compound & case & theory & result \\
\hline
TS of the ligand exchange HfHF$_3$(g) + SiH$_4$(g) → HfH$_2$F$_2$(g) + SiH$_3$F(g) & on the S = 0 spin surface & ωB97X-D3(BJ) & Hf-F distance (breaking bond) 2.19 Å; Hf-F Mayer bond order (breaking bond) 0.36; Si-H distance (breaking bond) 1.70 Å; Si-H Mayer bond order (breaking bond) 0.50; Hf-H distance (forming bond) 1.98 Å; Hf-H Mayer bond order (forming bond) 0.43 \\
reaction of HfF$_4$ with CH$_3$SH to form Hf(CH$_3$S)F$_3$ and HF in the gas phase & - & ωB97X-D3(BJ) & Hf-F distance (reacting bond in the first reactant) 1.90 Å; Hf-F Mayer bond order (reacting bond in the first reactant) 0.98; Hirshfeld charge on the Hf in the first reactant 1.07 e; H-S distance (reacting bond in the second reactant) 1.34 Å; H-S Mayer bond order (reacting bond in the second reactant) 0.98 \\